Simulation summary

BEEF-vdW on rescaled rev-vdW-DF2 geometries predicts that Ag in place of one Al atom 4.7 Å below the Al-terminated θ-CuAl2(001) surface (remark: the same calculation in rev-vdW-DF2 missed its lab check on pure metals) has a substitution energy of Ag for Al relative to bulk Ag and bulk Al of 0.48 eV.
RPBE//rev-vdW-DF2 gives AlH(CH3)F on the Al-terminated (100) surface of RuAl (remark: the same calculation in rev-vdW-DF2 missed its lab check on binding energies) an adsorption free energy in the harmonic approximation at 200 °C and 10 Pa of -0.35 eV, an adsorption free energy in the harmonic approximation at 300 °C and 10 Pa of -0.07 eV and an adsorption free energy in the harmonic approximation at 400 °C and 10 Pa of 0.21 eV.